Simulation summary

AlMg [Pmma] by r2SCAN -> average volume of magnesium atoms by Bader partitioning 6.8 Å3, average volume of aluminum atoms by Bader partitioning 30.8 Å3
In₃Y₂Ba [P4/mmm] by r2SCAN -> average volume of barium atoms by Bader partitioning 29.9 Å3, average volume of yttrium atoms by Bader partitioning 18.8 Å3, average volume of indium atoms by Bader partitioning 37.5 Å3